PBE predicts that Mg3SnSi2N6 [P31m] (ε_biax = +2% in the (11-20) plane, all other strains zero) has a ⟨dNN⟩ of 1.870 Å, a shortest Sn–neighbor distance in the first coordination shell of 2.017 Å and a maximum distance from Sn to its first-shell neighbors of 2.280 Å.
PBEsol predicts that InSbSTe2 [Pm] (in the unit cell of BiSbSTe2) has a ⟨dNN⟩ of 2.769 Å and an avg. NN distance at the In site (6 neighbors) of 2.935 Å.
PBEsol gives anti-K2NiF4-type Sr4Sb2O ([100]–[001] shear strain: +2.25%) a ⟨dNN⟩ of 2.829 Å, a shortest O–neighbor distance in the first coordination shell of 2.469 Å and a maximum distance from O to its first-shell neighbors of 2.469 Å.
LDA gives NaZn2Al2 [I4/mmm] ([001]–[110] shear strain: +3.6%) a ⟨dNN⟩ of 2.650 Å, a shortest Na–neighbor distance in the first coordination shell of 3.013 Å and a maximum distance from Na to its first-shell neighbors of 3.090 Å.